[rev-vdW-DF2] (CH3)3CNH2 adsorbed on Mo(110) precovered with 1.1 PhMe per nm², 1.75 nm² cell (remark: this method missed its lab check on clean surfaces): adsorption energy, with more negative values meaning stronger binding = -1.20 eV
[r2SCAN+rVV10//rev-vdW-DF2] adsorbed SiH2Cl2 on the silicon-terminated (110) surface of Mo3Si already bearing 3.7 PF3 per square nanometer, supercell area of 1.35 nm² (remark: the same calculation in rev-vdW-DF2 missed its lab check on clean surfaces; the layer rearranges into a higher form than its reference, and a lower one may exist; an adsorbed state may be short-lived): adsorption energy, with more negative values meaning stronger binding = -0.89 eV, weakening of adsorption relative to the clean surface (positive if weaker) = 0.78 eV
[HSE06 (partly with r2SCAN force constants) + T-matrix and Boltzmann transport] ZnInGaO4 (space group R3m), Si on Zn's site, ordered model, charge +2, no free-carrier scattering, 1e20 defects/cm³ (remark: the same calculation in r2SCAN missed its lab check on dopants that give free carriers; the defect's scattering is probably a little low; the real, disordered material conducts heat much less well): avg. phonon-defect scattering rate (ΔIFC only, f = 0.5 THz) = 0.12 ns⁻¹, avg. phonon-defect scattering rate (ΔIFC only, f = 1 THz) = 3.4 ns⁻¹
[optB88-vdW//rev-vdW-DF2] reaction Ni(tmeda)Cl* + Al(CH3)2Cl2* → Ni(tmeda)(CH3)Cl* + Al(CH3)Cl2* on Al-terminated Ni2Al3(10-11), tmeda: tetramethylethylenediamine (remark: the same calculation in rev-vdW-DF2 missed its lab check; the barrier may be far too high, as the path may not begin at the reactant's lowest pose; further bonds break past the saddle): activation energy E_a (reference: reactants adsorbed separately) = 1.68 eV
[ωB97M-V/SMD//B3LYP-D4] the aqueous cleavage of the Hf-O bond of Hf(OH)3-OZr(OH)3 (a cluster model of doped or mixed HfO2) by HF2⁻, 3 further explicit waters, etchant at 1 mol/L, a path on which the metal first binds the new group (remark: this method missed its lab check; includes the metal's uptake of water; the metal may hold too few waters; forms with a further bridge, which can be much lower, were left out): ΔE_elec of TS1 (Hf–F formation, H transfer) vs. separated reactants = -145.8 kJ mol⁻¹, electronic energy of the 1st intermediate (target bond intact, non-water ligand added to the metal) minus the sum of the electronic energies of the isolated reactants = -224.8 kJ mol⁻¹, ΔE‡_elec (separated reactants → TS2, Hf–F bond formation) = -185.7 kJ mol⁻¹, electronic energy of the third transition state (Hf–O bond breaking) with respect to the separated reactants = -201.8 kJ mol⁻¹
[DFT (r2SCAN)] OsAl (space group Pm-3m), Cu migration by the vacancy mechanism, on Os's site, paired with a vacancy of Os (remark: not checked against measurements): solute–vacancy binding enthalpy at 0 K (positive when the pair is bound) = 0.26 eV
[HSE06 ΔSCF on r2SCAN+rVV10 geometries] β-Si3N4(10-10) with 4.5 NH2 and 4.5 NH per nm², C atom (bonded to 3 H and Al; C-Al 2.01 Å; one of 2 alike) of intact adsorbed AlMe3, coverage 0.76 per nm² (remark: its lab check passed, but had no case like this): C 1s BE (vs. E_vac of the adsorbate-free surface, one-point calibration to experiment) = 287.45 eV
[DD-r2SCAN] wurtzite GaN (space group P63mc), P on N's site next to a vacancy of Ga, net spin 1 μB at charge -2 and 0 μB at charge -3 (remark: the same atoms are lower as another defect; such barriers missed their lab check, and real ones can be far lower): classical e⁻ capture barrier (CCD curve crossing, q_initial = -2) = 0.00 eV, Marcus barrier height for electron trapping at the defect with charge -2 = 0.01 eV